Simulation summary

GaN(0001), with NH2 on three in four of the top Ga atoms and NH3 on the rest, after replacing 5.7 NH2 per nm² by Br, 1.05 nm² cell by r2SCAN+rVV10 (remark: a rebuilt layer, which a real surface needn't reach; the polar slab has an unscreened field) => mean atoms-in-molecules (AIM) charge by Bader partitioning for added Br with Ga coordination number 1 -0.57 e, average Br-Ga distance for added Br with 1 bonded Ga neighbors 2.357 Å
HBr-covered hexagonal La<sub>2</sub>O<sub>3</sub>(0001) (0.8 HBr per nm², starting from the bare surface), 1.20 nm² cell by r2SCAN+rVV10 => mean atoms-in-molecules (AIM) charge by Bader partitioning for added H with O coordination number 1 0.57 e, average H-O distance for added H with 1 bonded O neighbors 0.966 Å
clean Mo(211) surface after uptake of 12.4 Br atoms/nm², 0.97 nm² cell by r2SCAN+rVV10 (remark: a rebuilt layer, which a real surface needn't reach; r2SCAN+rVV10's magnetism here may be an artefact) => mean atoms-in-molecules (AIM) charge by Bader partitioning for added Br with Mo coordination number 2 -0.46 e, average Br-Mo distance for added Br with 2 bonded Mo neighbors 2.588 Å
4H-SiC(11-20), clean before adsorbing 7.5 H nm⁻², 1.07 nm² cell by r2SCAN+rVV10 => mean atoms-in-molecules (AIM) charge by Bader partitioning for added H with C coordination number 1 0.04 e, average H-C distance for added H with 1 bonded C neighbors 1.098 Å
C54-type TiSi<sub>2</sub>(001), clean and reconstructed, after S adsorption at 5.1 nm⁻², 1.57 nm² cell by r2SCAN+rVV10 (remark: a rebuilt layer, which a real surface needn't reach) => mean QTAIM charge of added S bound to 2 Si and 2 Ti -1.31 e, mean sulfur–titanium bond length for newly added sulfur bonded to 2 silicon and 2 titanium 2.833 Å, mean Si–S bond length for added S bonded to 2 Si and 2 Ti 2.260 Å
β-Si<sub>3</sub>N<sub>4</sub>(10-10) (4.5 NH<sub>2</sub>/nm², 4.5 NH/nm²) after uptake of 6.0 HF/nm², 1.32 nm² cell by r2SCAN+rVV10 => mean atoms-in-molecules (AIM) charge by Bader partitioning for added H with N coordination number 1 0.43 e, average H-N distance for added H with 1 bonded N neighbors 1.034 Å
initially bare InP(110), after adsorbing 5.4 Cl per nm², 1.47 nm² cell by r2SCAN+rVV10 (remark: a rebuilt layer, which a real surface needn't reach) => mean atoms-in-molecules (AIM) charge by Bader partitioning for added Cl with In coordination number 2 -0.62 e, average Cl-In distance for added Cl with 2 bonded In neighbors 2.557 Å